Ba1 Mg2 O3 [Cmc21]
functional: HSE06 hybrid DFT
computed min. direct gap: 5.18 eV
computed SOC-corrected band gap: 5.06 eV

BaPt2Zn9 [I41/amd], (101) surface
functional: r2SCAN meta-GGA
surface energy σ: 1.03 J/m²

In1 La1 Ni2 [Pmma]
functional: r2SCAN meta-GGA
rigidity modulus: 28 GPa
Young's modulus: 76 GPa

Cu3 S2 Se2 V1 [Cmm2]
functional: an optimally tuned hybrid (PBE-based, with a spin-orbit correction)
min. direct gap minus E_g (optimally tuned hybrid DFT): 0.40 eV

Cd4BeTe5 [I-4], (210) surface
functional: r2SCAN meta-GGA
surface energy σ: 0.29 J/m²

Mg18Zn17SnSe18S18 [P3m1]
functional: r2SCANh
computed energy band gap: 1.86 eV

B1 C2 Sc2 [I4/mmm]
functional: a learned potential, at 300 K with vibrations, on a structure that the potential relaxed and DFT didn't
V(300 K) from an ML potential including phonons: 11.84 Å³/atom

Bi1 Sc1 Se3 [P21/m]
functional: r2SCAN+rVV10
ΔE_f: -1.17 eV per atom

Au2 In1 Mg7 [I4/mmm], (0 0 1) surface plane
functional: RPBE
energy of hydrogen adsorption with the revised Perdew–Burke–Ernzerhof (RPBE) functional: -0.10 eV

PZT 80/20 [Cm], (1 1 1) surface plane
functional: r2SCAN meta-GGA
surface energy σ: 0.95 J/m²

B6 La3 Ru8 [Fmmm], (1 1 3) surface plane
functional: DFT (PBEsol)
E_vac − E_F: 3.44 eV

Sm2Ti2O7 [Fd-3m]
functional: DFT (PBEsol)
density: 6.39 g/cc